First-principles data

Within DFT (PBEsol), Sc2InSe [P63/mmc] is found to have a bulk modulus of 76 GPa.

CSe<sub>2</sub> [P4<sub>2</sub>/mnm] (at 6 GPa) was studied in HSEsol, where its calculated energy band gap equals 1.44 eV.

B<sub>2</sub>Sc<sub>3</sub>N<sub>4</sub>P [I-4m2] was studied in rMS-RPBEl, where its volume per atom equals 12.3 Å³/atom.

Within r2SCAN meta-GGA, Al<sub>4</sub>CuRu<sub>3</sub> [Cmmm] is found to have a ΔE<sub>f</sub> of -0.72 eV per atom.